Relaxed structures from a DFT study of a Si vacancy near the interface of HfO2 on Si(001)

They can include metastable forms and reference structures, such as a clean host or a free molecule. Learned potentials proposed many of the starting structures, and made any amorphous part.

A periodic cell (H4Hf39O90Si103, charge -1, net moment 1 μB), relaxed in r2SCAN:
236
Lattice="10.8885 0 0 0 10.8885 0 -0.3885 -0.5417 31.6355" pbc="T T T"
Si 5.247 10.378 0.055
O 1.372 4.222 0.226
O 1.402 9.377 0.207
O 6.143 0.849 0.375
Si 0.118 10.375 0.499
Si 2.533 3.085 0.563
Si 0.141 5.237 0.67
Si 2.488 8.262 0.721
Si 7.742 3.382 0.8
Si 6.14 5.193 0.806
Si 1.295 1.307 1.672
Si 6.837 1.493 1.791
Si 9.286 9.201 1.75
Si 4.188 4.175 1.868
Si 7.18 7.037 1.886
Si 4.084 9.5 1.891
Si 9.539 4.123 2.044
Si 1.283 6.774 1.999
Si 8.143 10.825 3.058
Si 2.674 0.035 3.152
Si -0.009 2.607 3.197
Si 5.37 2.672 3.233
Si 5.514 8.123 3.175
Si 2.75 5.439 3.252
Si 10.764 8.153 3.265
Si 8.192 5.52 3.365
Si 9.458 1.282 4.521
Si 1.345 4.033 4.548
Si 1.309 9.527 4.531
Si 6.775 9.559 4.534
Si 4.007 1.345 4.593
Si 6.774 4.059 4.574
Si 4.09 6.825 4.574
Si 9.534 6.813 4.731
Si -0.073 -0.037 5.915
Si 5.395 -0.019 5.918
Si 8.124 2.669 5.907
Si 5.398 5.418 5.935
Si 2.674 8.163 5.903
Si 2.662 2.701 5.955
Si 0.009 5.392 5.966
Si 8.101 8.199 5.953
Si 1.269 1.341 7.279
Si 6.746 1.337 7.296
Si 9.478 4.041 7.272
Si 4.023 4.069 7.313
Si 1.34 6.785 7.31
Si 6.744 6.807 7.283
Si 4.022 9.511 7.273
Si 9.463 9.519 7.325
Si 2.639 -0.024 8.613
Si 8.111 5.427 8.606
Si 5.355 8.137 8.643
Si 8.086 -0.023 8.684
Si -0.079 2.695 8.653
Si 5.378 2.692 8.663
Si 2.666 5.421 8.694
Si -0.072 8.129 8.658
Si 3.968 1.327 10.001
Si 9.447 1.357 10.021
Si 1.267 4.05 10.035
Si 6.747 4.093 9.979
Si 4.026 6.787 10.045
Si 9.443 6.758 10.016
Si 1.295 9.509 9.989
Si 6.689 9.492 10.024
Si -0.06 -0.011 11.342
Si 5.293 -0.039 11.377
Si 2.616 2.672 11.395
Si 8.089 2.75 11.35
Si -0.096 5.407 11.405
Si 5.381 5.397 11.383
Si 8.022 8.081 11.36
Si 2.632 8.152 11.367
Si 6.636 1.431 12.625
Si 9.415 9.495 12.588
Si 3.998 4.036 12.727
Si 1.298 6.776 12.727
Si 1.255 1.325 12.796
Si 9.424 4.06 12.798
Si 6.689 6.728 12.812
Si 3.939 9.488 12.792
Si 8.028 0.035 13.805
Si -0.153 8.147 13.965
Si 5.316 2.691 14.139
Si 2.689 5.409 14.094
Si 5.265 8.076 14.14
Si 2.586 -0.036 14.2
Si -0.081 2.716 14.17
Si 8.043 5.36 14.213
Si 6.711 9.594 15.153
Si 9.27 1.313 15.297
Si 9.499 6.769 15.413
Si 1.152 9.421 15.445
Si 1.339 4.096 15.516
Si 3.991 1.308 15.572
Si 6.629 4.018 15.62
Si 3.955 6.721 15.638
Si 8.121 8.328 16.437
Si 10.333 10.588 16.561
Si 0.358 5.867 16.722
Si 2.012 7.612 16.66
Si 5.569 -0.022 16.751
Si 7.711 2.278 16.79
Si 2.919 2.961 16.894
Si 5.155 5.196 17.106
O 9.188 9.469 17.206
O 6.664 1.091 17.33
O 6.98 7.641 17.33
O 4.037 4.015 17.582
O 10.55 0.437 18.019
H 8.413 2.811 17.983
O 4.997 9.886 17.957
H 2.188 8.036 18.066
O -0.025 5.428 18.23
O 2.329 2.339 18.29
O 5.726 5.76 18.536
Hf 5.943 8.003 19.022
Hf 9.183 10.235 19.302
Hf 0.947 1.406 19.446
O 7.672 8.99 19.404
O 1.62 10.297 19.521
O 3.87 7.886 19.57
Hf 3.626 9.995 19.691
O 10.523 2.846 19.762
O 8.534 6.16 19.848
O 8.027 0.893 19.875
O 4.266 1.065 19.908
O 5.914 3.016 20.025
Hf 10.067 4.867 19.956
Hf 3.876 3.179 20.179
O 10.059 8.75 20.315
Hf 6.777 4.967 20.439
O 2.412 4.563 20.467
O 8.448 3.778 20.627
O 5.437 9.735 20.613
O 6.469 7.142 20.747
O 10.431 0.388 20.77
Hf 6.181 0.913 20.757
O 4.752 5.067 21.029
O 2.021 1.974 21.057
Hf 3.269 6.619 21.13
Hf 8.329 7.858 21.191
Hf 9.145 2.017 21.361
O 0.283 5.286 21.54
Hf 0.797 9.585 21.467
O 1.454 7.65 21.574
O 2.889 10.074 21.613
O 7.576 9.883 21.895
O 7.257 1.94 22.167
O 3.973 2.893 22.215
Hf 1.601 3.817 22.276
O 4.359 7.666 22.31
O 9.073 6.353 22.427
O 10.59 2.835 22.539
O 6.842 4.955 22.478
O 5.18 0.492 22.614
Hf 3.135 0.885 22.715
Hf 5.64 9.112 22.737
O 2.964 5.428 22.927
O 10.12 8.744 22.879
Hf 0.096 6.764 23.012
O 0.977 -0.227 23.233
Hf 4.956 4.528 23.206
O 7.35 7.96 23.262
O 9.129 0.78 23.438
O 1.969 2.267 23.667
Hf 8.543 9.753 23.745
Hf 7.773 5.996 24.034
Hf 0.131 1.506 24.082
Hf 6.726 1.49 24.087
O 0.783 5.037 24.063
O 5.95 3.251 24.342
O 1.575 7.703 24.332
O 3.203 -0.262 24.421
O 6.561 10.353 24.407
O 5.662 5.986 24.496
O 4.887 8.56 24.724
O 9.848 6.653 24.852
Hf 2.542 5.963 24.964
O 3.605 4.211 25.092
Hf 1.504 9.574 25.209
O 8.467 4.414 25.251
O 5.022 1.349 25.547
O 0.171 2.881 25.535
O 8.679 9.605 25.741
O 0.613 0.426 25.779
O 7.875 1.497 25.81
Hf 10.448 4.823 25.799
Hf 4.648 10.278 25.828
O 7.562 7.023 25.863
Hf 5.588 7.247 26.077
Hf 4.293 2.972 26.438
O 3.629 6.758 26.486
O 1.349 5.679 26.564
Hf 9.317 7.769 26.601
O 0.198 8.756 26.636
O 2.899 9.491 26.672
Hf 7.728 3.269 26.898
O 5.872 4.157 26.893
O 6.009 9.165 27.029
Hf 7.875 -0.135 27.347
Hf 0.37 1.834 27.36
O 2.418 2.699 27.368
O 9.723 3.391 27.376
O 9.822 6 27.543
O 4.34 0.32 27.88
O 9.667 0.525 27.898
O 6.932 1.682 28.07
Hf 2.358 6.698 28.174
O 6.146 6.704 28.229
O 8.799 8.89 28.249
O 1.267 0.231 28.51
O 3.646 5.249 28.745
Hf 2.879 9.929 28.698
O 4.658 2.923 28.795
O 7.777 4.298 28.763
O 3.956 8.175 28.836
Hf -0.254 9.731 28.757
Hf 5.789 4.82 28.919
O 1.397 8.461 28.952
O 0.461 2.955 29.125
Hf 10.074 4.626 29.058
Hf 5.903 8.482 29.09
O 6.736 10.383 29.135
Hf 2.433 3.598 29.202
O 1.172 5.363 29.188
Hf 5.452 1.083 29.312
O 4.06 -0.399 30.36
O 10.159 10.177 30.608
O 2.832 2.341 30.723
O 5.544 4.958 30.848
H 7.586 2.438 30.993
O 9.83 5.117 30.96
O 5.741 8.62 31.083
H 2.719 7.069 31.16

A periodic cell (H4Hf39O90Si103, charge -4), relaxed in r2SCAN:
236
Lattice="10.8885 0 0 0 10.8885 0 -0.3885 -0.5417 31.6355" pbc="T T T"
O 1.258 9.2 0.226
Si 5.293 10.611 0.295
O 1.211 4.075 0.359
Si 0.027 10.265 0.478
Si 2.454 3.022 0.565
Si 5.96 4.999 0.743
Si 0.02 5.141 0.716
Si 2.385 8.132 0.743
Si 7.498 3.119 0.77
Si 1.225 1.192 1.665
Si 9.158 9.09 1.74
Si 6.546 1.217 1.767
Si 7.042 6.911 1.798
Si 4.067 4.069 1.942
Si 3.96 9.429 1.873
Si 9.342 3.956 1.969
Si 1.18 6.662 2.064
Si 5.411 8.036 3.135
Si 8.024 10.717 3.058
Si 10.771 2.514 3.153
Si 2.563 10.813 3.179
Si 5.269 2.558 3.26
Si 2.654 5.348 3.312
Si 8.056 5.407 3.308
Si 10.653 8.074 3.275
Si 9.362 1.188 4.498
Si 6.677 9.443 4.532
Si 3.903 1.239 4.615
Si 1.23 3.928 4.551
Si 6.67 3.968 4.577
Si 4.012 6.754 4.584
Si 1.195 9.438 4.557
Si 9.413 6.698 4.696
Si 8.046 2.589 5.896
Si 5.314 5.343 5.945
Si 2.591 8.087 5.912
Si 8.012 8.097 5.949
Si 5.313 10.771 5.923
Si 10.716 10.78 5.924
Si 2.564 2.613 5.966
Si 10.797 5.31 5.957
Si 1.181 1.26 7.299
Si 6.668 1.257 7.292
Si 3.934 3.994 7.318
Si 9.398 3.961 7.279
Si 1.253 6.702 7.309
Si 6.663 6.725 7.302
Si 3.942 9.433 7.291
Si 9.373 9.437 7.327
Si 2.57 -0.092 8.624
Si 8.05 5.356 8.616
Si 8.01 -0.088 8.688
Si 5.309 2.626 8.657
Si 10.738 2.632 8.666
Si 2.591 5.356 8.699
Si 5.284 8.072 8.658
Si 10.751 8.062 8.658
Si 3.908 1.266 10.004
Si 9.379 1.292 10.031
Si 1.201 3.992 10.047
Si 6.681 4.03 9.98
Si 9.386 6.696 10.021
Si 1.23 9.444 9.998
Si 6.622 9.436 10.036
Si 3.957 6.723 10.055
Si -0.112 -0.063 11.338
Si 8.034 2.703 11.347
Si 5.242 -0.081 11.376
Si 2.568 2.621 11.39
Si 5.332 5.345 11.377
Si 10.747 5.366 11.407
Si 7.976 8.033 11.352
Si 2.579 8.1 11.37
Si 6.588 1.389 12.627
Si 9.372 9.448 12.591
Si 3.959 3.983 12.72
Si 1.259 6.727 12.739
Si 1.21 1.275 12.79
Si 9.38 4.022 12.794
Si 6.645 6.683 12.805
Si 3.895 9.446 12.791
Si 7.999 0.004 13.78
Si 10.704 8.114 13.949
Si -0.109 2.686 14.149
Si 5.287 2.66 14.121
Si 2.667 5.372 14.067
Si 5.241 8.045 14.125
Si 2.552 -0.069 14.188
Si 8.012 5.339 14.199
Si 6.686 9.575 15.137
Si 9.245 1.283 15.275
Si 9.475 6.75 15.403
Si 1.114 9.396 15.432
Si 1.319 4.074 15.489
Si 3.97 1.282 15.552
Si 6.597 4.002 15.598
Si 3.935 6.682 15.612
Si 8.116 8.33 16.417
Si 1.993 7.582 16.622
Si 10.319 10.582 16.553
Si 5.56 -0.026 16.724
Si 7.696 2.271 16.747
Si 0.343 5.845 16.688
Si 2.906 2.949 16.855
Si 5.139 5.185 17.09
O 9.172 9.472 17.197
O 6.651 1.09 17.305
O 6.982 7.628 17.313
O 4.025 3.996 17.559
H 8.406 2.812 17.933
O 5.002 9.892 17.945
O 10.56 0.425 18.015
H 2.202 8.001 18.027
O 2.289 2.322 18.229
O -0.032 5.408 18.202
O 5.706 5.762 18.518
Hf 5.962 8.018 19.001
Hf 9.182 10.272 19.312
Hf 0.967 1.432 19.448
O 7.689 9.006 19.367
O 1.666 10.336 19.532
O 3.902 7.944 19.566
Hf 3.675 10.055 19.705
O 10.54 2.868 19.758
O 8.565 6.178 19.84
O 8.048 0.957 19.877
O 4.311 1.127 19.884
Hf 10.096 4.891 19.957
O 5.956 3.062 20.052
Hf 3.913 3.233 20.215
O 10.091 8.789 20.296
O 2.46 4.624 20.459
Hf 6.82 5.002 20.466
O 5.489 9.804 20.611
O 8.487 3.812 20.66
O 6.505 7.164 20.72
O 10.459 0.419 20.772
Hf 6.214 0.987 20.781
O 2.064 2.038 21.038
O 4.797 5.117 21.051
Hf 3.328 6.683 21.14
Hf 8.359 7.909 21.182
Hf 9.188 2.045 21.392
O 0.323 5.347 21.524
Hf 0.843 9.636 21.475
O 1.513 7.705 21.559
O 2.94 10.127 21.628
O 7.691 9.921 21.823
O 7.298 1.985 22.213
O 4.009 2.957 22.233
Hf 1.642 3.891 22.283
O 4.429 7.734 22.301
O 9.124 6.418 22.425
O -0.248 2.9 22.534
O 6.892 4.986 22.501
O 5.189 0.536 22.615
Hf 5.694 9.208 22.736
Hf 3.158 0.936 22.753
O 3.005 5.51 22.925
O 10.202 8.802 22.85
Hf 0.154 6.832 23.005
O 1.057 -0.138 23.221
Hf 4.99 4.616 23.247
O 7.402 8.032 23.232
O 9.221 0.85 23.405
O 2.009 2.366 23.666
Hf 8.621 9.827 23.723
Hf 7.846 6.055 24.045
Hf 0.19 1.576 24.101
O 0.842 5.109 24.054
Hf 6.825 1.585 24.175
O 1.614 7.817 24.321
O 6.724 10.46 24.303
O 5.924 3.317 24.407
O 3.23 -0.062 24.524
O 5.743 6.098 24.478
O 4.892 8.791 24.665
O 9.941 6.725 24.844
Hf 2.595 6.08 24.984
O 3.698 4.379 25.116
O 8.544 4.496 25.28
Hf 1.604 9.657 25.279
O 0.226 2.948 25.538
O 5.193 1.424 25.696
O 8.838 9.691 25.705
O 0.686 0.495 25.789
O 8.001 1.607 25.819
Hf 10.538 4.896 25.81
O 7.665 7.153 25.798
Hf 4.686 10.4 25.942
Hf 5.686 7.45 26.004
O 3.662 6.995 26.423
Hf 4.465 3.138 26.466
O 1.445 5.748 26.578
Hf 9.41 7.848 26.585
O 0.305 8.831 26.695
O 2.963 9.598 26.778
O 6.223 9.376 26.901
Hf 7.845 3.359 27.003
O 6.041 4.258 27.015
O 2.498 2.793 27.295
Hf 7.951 -0.119 27.38
Hf 0.496 1.917 27.388
O 9.869 3.496 27.409
O 9.928 6.095 27.538
O 9.796 0.579 27.9
O 5.98 6.896 27.889
O 4.476 0.271 27.974
O 7.109 1.741 28.11
Hf 2.562 6.799 28.202
O 8.894 8.954 28.229
O 1.401 0.304 28.577
O 4.637 2.839 28.664
O 3.831 5.327 28.667
Hf -0.118 9.796 28.726
O 7.965 4.399 28.816
Hf 3.045 10.002 28.866
O 1.543 8.543 29.004
O 0.624 3.058 29.127
Hf 10.262 4.734 29.067
Hf 6.102 5.24 29.079
O 4.109 8.282 29.071
O 6.861 -0.471 29.184
Hf 2.647 3.663 29.155
O 1.35 5.461 29.202
Hf 5.596 1.181 29.308
Hf 6.172 8.4 29.345
O 6.84 6.745 30.15
O 4.218 -0.051 30.584
O 10.171 10.142 30.588
O 2.804 2.45 30.753
O 5.252 4.544 30.795
H 7.328 2.269 30.92
O 9.891 5.138 30.966
H 2.629 6.916 31.208
O 5.857 8.95 31.299

A periodic cell (H4Hf39O90Si103, charge -3, net moment 1 μB), relaxed in r2SCAN:
236
Lattice="10.8885 0 0 0 10.8885 0 -0.3885 -0.5417 31.6355" pbc="T T T"
O 1.251 9.197 0.226
Si 5.298 10.613 0.292
O 1.209 4.072 0.357
Si 0.02 10.262 0.47
Si 2.453 3.02 0.552
Si 5.96 5.001 0.734
Si 0.02 5.141 0.71
Si 2.384 8.132 0.732
Si 7.501 3.124 0.761
Si 1.221 1.19 1.655
Si 9.15 9.087 1.732
Si 6.547 1.222 1.758
Si 7.044 6.918 1.783
Si 4.066 4.069 1.932
Si 3.958 9.431 1.861
Si 9.342 3.957 1.961
Si 1.182 6.662 2.053
Si 8.02 10.721 3.047
Si 10.772 2.514 3.142
Si 5.409 8.039 3.12
Si 5.269 2.559 3.249
Si 2.563 10.814 3.166
Si 2.652 5.348 3.302
Si 8.056 5.41 3.295
Si 10.653 8.073 3.262
Si 9.363 1.189 4.485
Si 1.228 3.929 4.538
Si 1.195 9.44 4.541
Si 6.673 9.446 4.517
Si 3.902 1.239 4.601
Si 6.668 3.97 4.561
Si 4.013 6.754 4.569
Si 9.413 6.698 4.682
Si 2.564 2.615 5.949
Si 8.045 2.591 5.88
Si 5.313 5.343 5.93
Si 10.795 5.31 5.944
Si 2.59 8.088 5.896
Si 8.01 8.098 5.932
Si 5.31 10.774 5.91
Si 10.717 10.78 5.909
Si 1.181 1.262 7.279
Si 6.667 1.26 7.275
Si 3.933 3.995 7.3
Si 9.394 3.962 7.262
Si 1.252 6.705 7.29
Si 6.662 6.726 7.283
Si 3.939 9.434 7.274
Si 9.372 9.436 7.307
Si 2.569 -0.089 8.61
Si 5.307 2.627 8.643
Si 10.738 2.633 8.648
Si 8.044 5.359 8.6
Si 5.284 8.072 8.64
Si 10.747 8.065 8.642
Si 8.011 -0.089 8.67
Si 2.589 5.356 8.682
Si 3.906 1.268 9.991
Si 9.38 1.293 10.012
Si 1.199 3.991 10.031
Si 6.679 4.03 9.966
Si 3.956 6.724 10.036
Si 9.381 6.698 10.005
Si 1.228 9.447 9.981
Si 6.621 9.435 10.018
Si -0.114 -0.062 11.332
Si 8.034 2.702 11.337
Si 7.972 8.034 11.348
Si 5.242 -0.084 11.369
Si 2.565 2.623 11.383
Si 5.328 5.349 11.37
Si 10.739 5.364 11.397
Si 2.578 8.103 11.358
Si 6.593 1.387 12.618
Si 9.368 9.449 12.584
Si 3.951 3.991 12.713
Si 1.248 6.736 12.72
Si 1.209 1.277 12.784
Si 9.374 4.02 12.786
Si 6.64 6.686 12.799
Si 3.892 9.445 12.783
Si 7.998 0.004 13.797
Si 10.7 8.117 13.962
Si 5.286 2.663 14.121
Si 2.655 5.38 14.07
Si 5.235 8.048 14.13
Si 2.551 -0.071 14.191
Si -0.116 2.686 14.151
Si 8.007 5.336 14.203
Si 6.685 9.568 15.147
Si 9.249 1.284 15.289
Si 9.466 6.746 15.412
Si 1.117 9.396 15.445
Si 3.968 1.283 15.547
Si 1.31 4.073 15.486
Si 6.593 4.002 15.605
Si 3.924 6.689 15.617
Si 8.107 8.323 16.443
Si 1.988 7.582 16.647
Si 10.316 10.577 16.58
Si 5.554 -0.026 16.736
Si 0.335 5.839 16.706
Si 7.695 2.274 16.766
Si 2.894 2.942 16.855
Si 5.126 5.185 17.102
O 9.169 9.464 17.203
O 6.649 1.09 17.304
O 6.959 7.624 17.314
O 4.009 3.994 17.543
O 4.99 9.895 17.943
O 10.545 0.422 18.033
H 8.402 2.815 17.952
H 2.191 7.989 18.055
O 2.261 2.3 18.204
O -0.028 5.402 18.214
O 5.687 5.761 18.525
Hf 5.955 8.017 19.026
Hf 9.175 10.273 19.342
O 7.692 8.996 19.361
Hf 0.967 1.433 19.468
O 1.663 10.335 19.533
O 3.898 7.945 19.57
Hf 3.672 10.059 19.719
O 10.536 2.867 19.761
O 8.562 6.168 19.836
O 8.046 0.966 19.881
O 4.314 1.128 19.883
Hf 10.093 4.886 19.978
O 5.964 3.062 20.054
Hf 3.925 3.235 20.253
O 10.096 8.782 20.3
O 2.467 4.623 20.468
Hf 6.826 4.995 20.488
O 5.498 9.796 20.605
O 8.493 3.81 20.687
O 6.508 7.157 20.731
O 10.459 0.417 20.785
Hf 6.214 0.985 20.789
O 2.072 2.042 21.044
O 4.803 5.112 21.068
Hf 3.328 6.679 21.152
Hf 8.366 7.904 21.19
Hf 9.187 2.04 21.413
O 0.33 5.348 21.531
Hf 0.844 9.631 21.485
O 1.519 7.702 21.566
O 2.94 10.124 21.633
O 7.719 9.918 21.807
O 7.292 1.98 22.223
O 4.023 2.947 22.254
Hf 1.642 3.894 22.298
O 4.43 7.736 22.305
O 9.128 6.412 22.425
O -0.244 2.901 22.539
O 6.898 4.978 22.517
O 5.186 0.519 22.613
Hf 5.7 9.203 22.742
Hf 3.157 0.928 22.77
O 3.008 5.51 22.933
O 10.21 8.799 22.855
Hf 0.159 6.831 23.014
O 1.061 -0.136 23.225
O 7.411 8.034 23.231
Hf 4.994 4.618 23.267
O 9.226 0.854 23.407
O 2.011 2.366 23.673
Hf 8.63 9.828 23.726
Hf 0.193 1.576 24.112
O 0.846 5.108 24.06
Hf 7.854 6.055 24.053
Hf 6.829 1.584 24.191
O 1.616 7.817 24.327
O 6.737 10.459 24.292
O 5.925 3.317 24.428
O 3.228 -0.065 24.536
O 5.749 6.104 24.482
O 4.899 8.796 24.666
O 9.942 6.725 24.847
Hf 2.599 6.084 24.993
O 3.702 4.383 25.121
O 8.549 4.497 25.285
Hf 1.603 9.655 25.29
O 0.231 2.949 25.544
O 5.2 1.416 25.699
O 8.846 9.692 25.707
O 0.686 0.494 25.795
O 8.009 1.607 25.824
Hf 10.542 4.896 25.816
O 7.669 7.156 25.8
Hf 5.691 7.453 26.01
Hf 4.683 10.398 25.953
O 3.668 6.999 26.428
Hf 4.475 3.138 26.465
O 1.448 5.752 26.585
Hf 9.41 7.848 26.59
O 0.308 8.829 26.707
O 2.962 9.594 26.787
O 6.228 9.38 26.901
Hf 7.85 3.362 27.01
O 6.046 4.263 27.017
O 2.504 2.795 27.295
Hf 7.955 -0.118 27.384
Hf 0.5 1.919 27.395
O 9.872 3.498 27.414
O 9.93 6.095 27.541
O 9.799 0.58 27.904
O 5.994 6.9 27.893
O 4.474 0.274 27.977
O 7.112 1.742 28.112
Hf 2.563 6.803 28.206
O 8.893 8.954 28.232
O 1.403 0.305 28.584
O 4.645 2.845 28.661
O 3.836 5.333 28.667
Hf -0.116 9.797 28.724
O 7.967 4.4 28.822
Hf 3.046 10.004 28.873
O 1.548 8.545 29.015
O 0.631 3.062 29.13
Hf 10.266 4.736 29.069
Hf 6.101 5.24 29.078
O 4.116 8.286 29.078
O 6.86 -0.469 29.188
Hf 2.653 3.668 29.15
O 1.354 5.465 29.207
Hf 5.598 1.184 29.306
Hf 6.177 8.399 29.35
O 6.829 6.74 30.164
O 4.221 -0.048 30.588
O 10.162 10.143 30.586
O 2.809 2.448 30.747
O 5.242 4.537 30.791
H 7.34 2.277 30.915
O 9.889 5.145 30.968
H 2.628 6.916 31.197
O 5.868 8.953 31.31

A periodic cell (H4Hf39O90Si103, charge -2), relaxed in r2SCAN:
236
Lattice="10.8885 0 0 0 10.8885 0 -0.3885 -0.5417 31.6355" pbc="T T T"
O 1.212 9.16 0.248
Si 5.309 10.624 0.279
O 1.211 4.06 0.358
Si 10.861 10.21 0.439
Si 2.455 3.013 0.53
Si 6.007 5.023 0.716
Si 0.029 5.137 0.703
Si 2.382 8.121 0.73
Si 7.537 3.135 0.77
Si 1.192 1.166 1.654
Si 6.546 1.238 1.748
Si 7.103 6.988 1.816
Si 9.076 9.014 1.787
Si 3.954 9.444 1.839
Si 4.077 4.08 1.926
Si 9.362 3.963 1.975
Si 1.192 6.648 2.054
Si 10.776 2.51 3.15
Si 5.408 8.079 3.12
Si 7.984 10.722 3.059
Si 5.27 2.566 3.244
Si 2.557 10.81 3.158
Si 2.657 5.34 3.305
Si 8.092 5.425 3.31
Si 10.653 8.036 3.279
Si 9.367 1.181 4.481
Si 1.235 3.923 4.545
Si 1.19 9.443 4.534
Si 6.658 9.46 4.545
Si 3.895 1.245 4.592
Si 6.663 3.984 4.55
Si 4.024 6.75 4.558
Si 9.423 6.693 4.724
Si 5.293 -0.099 5.921
Si 8.043 2.596 5.865
Si 5.317 5.348 5.933
Si 2.592 8.087 5.883
Si 8.007 8.104 5.945
Si 10.717 10.777 5.912
Si 2.567 2.613 5.953
Si 10.807 5.297 5.962
Si 1.182 1.262 7.279
Si 6.663 1.273 7.27
Si 3.935 3.997 7.299
Si 9.392 3.954 7.263
Si 1.262 6.705 7.289
Si 6.661 6.729 7.287
Si 3.928 9.436 7.272
Si 9.372 9.44 7.312
Si 2.564 -0.088 8.613
Si 5.307 2.634 8.646
Si 8.043 5.357 8.599
Si 5.279 8.075 8.638
Si 10.75 8.066 8.639
Si 8.009 -0.081 8.666
Si 10.737 2.629 8.65
Si 2.593 5.358 8.684
Si 3.905 1.271 9.99
Si 9.378 1.294 10.014
Si 1.199 3.992 10.028
Si 6.679 4.033 9.97
Si 3.955 6.727 10.037
Si 9.382 6.697 10.001
Si 1.226 9.447 9.983
Si 6.618 9.441 10.012
Si -0.116 -0.062 11.336
Si 8.034 2.704 11.34
Si 7.971 8.038 11.343
Si 5.241 -0.081 11.372
Si 2.564 2.626 11.384
Si 5.328 5.353 11.373
Si 10.739 5.364 11.399
Si 2.577 8.106 11.36
Si 6.593 1.389 12.619
Si 9.364 9.45 12.584
Si 3.949 3.995 12.714
Si 1.246 6.739 12.72
Si 1.207 1.28 12.785
Si 9.373 4.021 12.788
Si 6.641 6.692 12.798
Si 3.891 9.447 12.784
Si 7.997 0.007 13.803
Si 10.698 8.118 13.967
Si 5.285 2.667 14.124
Si 2.652 5.384 14.075
Si 5.234 8.053 14.133
Si 2.551 -0.068 14.194
Si -0.117 2.688 14.155
Si 8.007 5.339 14.205
Si 6.685 9.57 15.152
Si 9.25 1.287 15.293
Si 9.463 6.747 15.418
Si 1.118 9.399 15.448
Si 3.966 1.287 15.549
Si 1.308 4.075 15.489
Si 6.593 4.005 15.607
Si 3.922 6.694 15.62
Si 8.105 8.324 16.45
Si 10.315 10.579 16.586
Si 5.552 -0.023 16.74
Si 0.335 5.841 16.712
Si 1.987 7.587 16.654
Si 7.695 2.279 16.773
Si 2.893 2.944 16.859
Si 5.125 5.188 17.106
O 9.17 9.464 17.203
O 6.647 1.094 17.303
O 6.95 7.625 17.311
O 4.008 3.997 17.539
O 4.986 9.897 17.942
O 10.542 0.425 18.036
H 8.4 2.822 17.958
H 2.188 7.996 18.062
O 2.26 2.299 18.204
O -0.025 5.402 18.217
O 5.686 5.761 18.527
Hf 5.955 8.019 19.032
Hf 9.173 10.274 19.348
O 7.693 8.994 19.358
Hf 0.967 1.433 19.472
O 1.661 10.335 19.532
O 3.897 7.945 19.568
Hf 3.669 10.059 19.72
O 10.536 2.867 19.763
O 8.561 6.167 19.832
O 8.046 0.969 19.88
O 4.313 1.128 19.884
O 5.964 3.062 20.049
Hf 10.093 4.886 19.982
Hf 3.926 3.235 20.254
O 10.099 8.78 20.298
O 2.468 4.621 20.468
Hf 6.826 4.993 20.487
O 5.499 9.794 20.602
O 8.493 3.811 20.689
O 6.509 7.157 20.734
O 10.458 0.417 20.788
Hf 6.213 0.986 20.786
O 2.073 2.041 21.047
O 4.804 5.111 21.069
Hf 3.327 6.678 21.15
Hf 8.371 7.9 21.188
Hf 9.186 2.041 21.414
O 0.333 5.345 21.534
Hf 0.842 9.628 21.484
O 1.519 7.701 21.567
O 2.937 10.125 21.633
O 7.723 9.915 21.802
O 7.289 1.982 22.221
O 4.027 2.944 22.255
Hf 1.644 3.891 22.299
O 4.428 7.737 22.302
O 9.13 6.405 22.421
O -0.243 2.9 22.541
O 6.898 4.971 22.517
O 5.187 0.516 22.613
Hf 5.703 9.198 22.735
Hf 3.16 0.927 22.767
O 3.011 5.51 22.932
O 10.207 8.793 22.85
Hf 0.159 6.829 23.012
O 1.055 -0.145 23.233
O 7.414 8.031 23.229
Hf 4.994 4.615 23.264
O 9.223 0.856 23.406
O 2.013 2.361 23.674
Hf 8.631 9.828 23.721
Hf 7.853 6.052 24.046
Hf 0.193 1.574 24.109
O 0.852 5.108 24.063
Hf 6.826 1.581 24.184
O 1.615 7.818 24.33
O 6.738 10.455 24.291
O 5.923 3.318 24.441
O 3.226 -0.074 24.533
O 5.746 6.103 24.478
O 4.901 8.789 24.663
O 9.944 6.723 24.845
Hf 2.602 6.088 24.989
O 3.699 4.382 25.116
O 8.554 4.494 25.281
Hf 1.602 9.658 25.281
O 0.23 2.947 25.544
O 5.198 1.408 25.688
O 8.849 9.689 25.703
O 0.686 0.493 25.798
O 8.007 1.605 25.822
Hf 10.546 4.896 25.811
O 7.667 7.149 25.798
Hf 4.685 10.392 25.942
Hf 5.691 7.45 26.004
Hf 4.483 3.138 26.447
O 3.677 6.99 26.434
O 1.452 5.756 26.585
Hf 9.403 7.843 26.583
O 0.306 8.83 26.718
O 2.963 9.586 26.785
O 6.227 9.38 26.9
Hf 7.852 3.363 26.996
O 6.048 4.27 27.012
O 2.504 2.796 27.287
Hf 7.952 -0.121 27.375
Hf 0.498 1.918 27.39
O 9.871 3.495 27.414
O 9.932 6.093 27.539
O 9.799 0.575 27.901
O 6.016 6.906 27.897
O 4.467 0.284 27.964
O 7.113 1.744 28.107
Hf 2.556 6.802 28.201
O 8.885 8.949 28.225
O 1.4 0.301 28.589
O 4.647 2.86 28.653
O 3.835 5.343 28.682
Hf -0.114 9.786 28.694
O 7.968 4.404 28.817
Hf 3.047 10.001 28.858
O 1.554 8.543 29.023
O 0.63 3.061 29.129
Hf 2.652 3.67 29.131
Hf 10.259 4.734 29.061
Hf 6.101 5.239 29.062
O 4.129 8.294 29.087
O 6.854 -0.468 29.186
O 1.35 5.463 29.204
Hf 5.593 1.188 29.284
Hf 6.181 8.399 29.348
O 6.806 6.733 30.189
O 4.231 -0.044 30.583
O 10.124 10.097 30.569
O 2.819 2.448 30.736
O 5.262 4.521 30.79
H 7.394 2.309 30.93
O 9.886 5.144 30.972
H 2.618 6.909 31.192
O 5.898 8.962 31.332
